* Ti₃W₃Zn₄ (Amm2, orthorhombic): PBE DOS near EF (about ±0.2 eV) 0.927 states/eV per atom
* GaNbSe₄ (P2/m, monoclinic), at the lattice parameters of GaNbS₄: PBE+D3(BJ) DOS near EF (about ±0.2 eV) 0.350 states/eV per atom